Computed values

WC predicts that LaPt2B2C (space group I4/mmm) has a density of states within about 0.2 eV of the Fermi level of 0.377 states/eV per atom.
DFT (r2SCAN) gives ZrTi2N3 (space group I4/mmm) (-2% (001) biaxial strain) a density of states within about 0.2 eV of the Fermi level of 0.364 states/eV per atom, an energy relative to the unstrained cell of 18.18 meV/atom and a mean in-plane stress, positive in tension of -14.70 GPa.
PW91 gives WNbIrPt (space group Pmm2) (with the lattice vectors of WMoIrPt) a density of states within about 0.2 eV of the Fermi level of 0.675 states/eV per atom and a mean Fermi velocity of 4.518 10⁵ m/s.
rVV10 predicts that MoRuGe2 (space group P21) has a density of states within about 0.2 eV of the Fermi level of 0.668 states/eV per atom.